Computed values

When NaNbOH$_3$ (space group P$\bar{1}$, no. 2) is calculated with SevenNet-l3i5 (machine-learned potential) (remark: doubtful: it relaxed to a cell whose proportions differ from the given one's by over 8%), the modulus of rigidity (Hill average) is 13.98 GPa and the aggregate Young's modulus Y (VRH) is 36.49 GPa.
When Li$_2$TaSbO$_6$ (space group R3, no. 146) is calculated with PBEsol, the modulus of rigidity (Hill average) is 99.60 GPa, the aggregate Young's modulus Y (VRH) is 239.8 GPa, the elastic stiffness constant C$_{11}$ is 247.4 GPa, the elastic stiffness constant C$_{12}$ is 47.48 GPa and the elastic stiffness constant C$_{13}$ is 91.54 GPa.